First-principles data

1. magnesium titanium tin oxide Mg2TiSnO6 in #146, neutral H at an interstitial site (H_{i}), 40-atom cell: GGA-PBEsol maximum host-atom displacement Δr_max 0.228 angstrom